Calculated properties

Q: What does scalar-relativistic r2SCAN give for the isolated neutral Nb–Pd diatomic system (for the lowest-energy unrestricted determinant found)?
A: The total spin squared ⟨S²⟩ at an interatomic distance of 0.7 Å is 3.91, the total spin squared ⟨S²⟩ at an interatomic distance of 0.8 Å is 3.80, the total spin squared ⟨S²⟩ at an interatomic distance of 0.9 Å is 3.80, the total spin squared ⟨S²⟩ at an interatomic distance of 1 Å is 3.80, the total spin squared ⟨S²⟩ at an interatomic distance of 1.1 Å is 3.79 and the total spin squared ⟨S²⟩ at an interatomic distance of 1.2 Å is 3.76.

Task: estimate the scalar-relativistic r2SCAN result for the isolated neutral He–Mo diatomic system (for the lowest-energy unrestricted determinant found).
Answer: total spin squared ⟨S²⟩ at an interatomic distance of 0.07 Å 6.00, total spin squared ⟨S²⟩ at an interatomic distance of 0.1 Å 6.00, total spin squared ⟨S²⟩ at an interatomic distance of 0.125 Å 6.00, total spin squared ⟨S²⟩ at an interatomic distance of 0.15 Å 6.00, total spin squared ⟨S²⟩ at an interatomic distance of 0.2 Å 6.00 and total spin squared ⟨S²⟩ at an interatomic distance of 0.25 Å 6.00